Computed values

Task: estimate the mBJ result for monoclinic YAl5N6 in No. 10.
Answer: orientationally averaged effective hole mass (harmonic average) 0.625 m0

Task: estimate the DFT (PBEsol) result for trigonal Cd2Hg2SeTe3 in No. 156 (remark: doubtful).
Answer: Voigt–Reuss–Hill shear modulus 12.10 GPa, Young's modulus (Voigt–Reuss–Hill average) 33.14 GPa, elastic stiffness constant C11 58.34 GPa, elastic stiffness constant C12 38.78 GPa, elastic stiffness constant C13 28.77 GPa and elastic stiffness constant C33 72.64 GPa